With r2SCAN+rVV10, we obtain for PmPuBr₅ (space group P2₁/m, monoclinic) an effective density of valence states at 300 K of 3e+20 per cm³ and a distance to the next valence band of its spin of 0.00 eV.
With r2SCAN+rVV10, we obtain for Rb₅N₂I₄ (space group P2/m, monoclinic) an effective density of valence states at 300 K of 7.7e+20 per cm³.
With r2SCAN+U, we obtain for BaFe₂(P₂O₇)₂ (space group C2/c, monoclinic) an effective density of valence states at 300 K of 2.1e+20 per cm³, a distance to the next valence band of its spin of 0.00 eV and a distance to the valence top of the other spin of 0.13 eV.
Calculations on NiTa₂O₆ (space group Pbcn, orthorhombic) with r2SCAN+U yield an effective density of valence states at 300 K of 5e+20 per cm³, a distance to the next valence band of its spin of 0.00 eV and a distance to the valence top of the other spin of 0.30 eV.
Calculations on Ge₂VO₆ (space group C2/c, monoclinic) with r2SCAN+U yield an effective density of valence states at 300 K of 3e+20 per cm³, a distance to the next valence band of its spin of 0.05 eV and a distance to the valence top of the other spin of 1.59 eV.
Calculations on Ac3NpO7 (space group Cmcm) with r2SCAN yield an effective density of valence states at 300 K of 1.3e+20 per cm³, a distance to the next valence band of its spin of 0.08 eV and a distance to the valence top of the other spin of 1.60 eV.
Calculations on BaSrAmSbO6 (space group P-1) with r2SCAN yield an effective density of valence states at 300 K of 7.9e+19 per cm³, a distance to the next valence band of its spin of 0.02 eV and a distance to the valence top of the other spin of 2.58 eV.
With r2SCAN+rVV10, we obtain for GdScCCl₂ (space group P3m1, trigonal) an effective density of valence states at 300 K of 1.2e+20 per cm³, a distance to the next valence band of its spin of 0.00 eV and a distance to the valence top of the other spin of 0.19 eV.
Calculations on K₂FeCl₂F₂ (space group C2/m, monoclinic) with r2SCAN+U yield an effective density of valence states at 300 K of 2.3e+21 per cm³, a distance to the next valence band of its spin of 1.85 eV and a distance to the valence top of the other spin of 0.89 eV.
Calculations on AgTi₄(PO₄)₆ (space group P1̄, triclinic) with r2SCAN yield an effective density of valence states at 300 K of 1.7e+20 per cm³, a distance to the next valence band of its spin of 0.05 eV and a distance to the valence top of the other spin of 0.07 eV.
With r2SCAN, we obtain for Rb₃NpO₄ (space group P2/c, monoclinic) an effective density of valence states at 300 K of 7.4e+20 per cm³, a distance to the next valence band of its spin of 0.05 eV and a distance to the valence top of the other spin of 1.75 eV.
Calculations on RbTl₂TiCl₆ (space group P1̄, triclinic) with r2SCAN+U+rVV10 yield an effective density of valence states at 300 K of 1.6e+20 per cm³, a distance to the next valence band of its spin of 1.47 eV and a distance to the valence top of the other spin of 1.46 eV.